Zn$_6$S$_2$Se$_3$Te (P3m1, No. 156); GGA-PBE (remark: doubtful: the gap is so narrow that the bands may be inverted); hole effective mass m$_h$* harmonically averaged over directions 0.249 m_0